DFT results

dry ice (carbon dioxide) by rev-vdW-DF2 => mass per unit volume 1.66 g cm⁻³, E_compound − E_competing phases -1089 meV per atom; vs measured: density 1.56 g/cm³ (cubic, 194 K)
La₃Ni₂C₂ (#119) by DFT (r2SCAN) => mass per unit volume 6.17 g cm⁻³, cohesion energy 5.47 eV atom⁻¹, total density of states (TDOS) at EF 0.667 per eV per atom
CsScP₂Se₆ (#198) by r2SCAN+rVV10 => mass per unit volume 3.91 g cm⁻³, E_compound − E_competing phases 64 meV per atom, cohesion energy 3.64 eV atom⁻¹
Cs₂HgSnTe₄ (#121) by r2SCAN+rVV10 => mass per unit volume 5.86 g cm⁻³, E_compound − E_competing phases -23 meV per atom, cohesion energy 2.70 eV atom⁻¹
BaSi₂PN₅ (#19) by r2SCAN+rVV10 => mass per unit volume 4.48 g cm⁻³, E_compound − E_competing phases 17 meV per atom, cohesion energy 5.66 eV atom⁻¹
AgGe₂P₃ (#44) by r2SCAN+rVV10 => mass per unit volume 4.63 g cm⁻³, E_compound − E_competing phases 42 meV per atom, cohesion energy 3.66 eV atom⁻¹
Ba₂NdAlO₅ (#4) by r2SCAN+rVV10 => mass per unit volume 5.89 g cm⁻³, E_compound − E_competing phases 13 meV per atom
Ru₃Sn₄Sb₃ (#229) by r2SCAN+rVV10 => mass per unit volume 9.26 g cm⁻³, cohesion energy 4.47 eV atom⁻¹, total density of states (TDOS) at EF 0.029 per eV per atom
Be₂BCON₃ (#1) by rev-vdW-DF2 => mass per unit volume 2.24 g cm⁻³, E_compound − E_competing phases 104 meV per atom
CsFe₄Te₄ (#12) by DFT (r2SCAN) => mass per unit volume 5.72 g cm⁻³, E_compound − E_competing phases 107 meV per atom, cohesion energy 3.44 eV atom⁻¹, total density of states (TDOS) at EF 0.52 per eV per atom
FeCoPt₂ (#123) by DFT (r2SCAN) => mass per unit volume 15.35 g cm⁻³, E_compound − E_competing phases -29 meV per atom, cohesion energy 5.46 eV atom⁻¹, total density of states (TDOS) at EF 0.42 per eV per atom
Ca₂GaON (#129) by DFT (r2SCAN) => mass per unit volume 3.99 g cm⁻³, E_compound − E_competing phases 12 meV per atom, cohesion energy 4.72 eV atom⁻¹, total density of states (TDOS) at EF 0.08 per eV per atom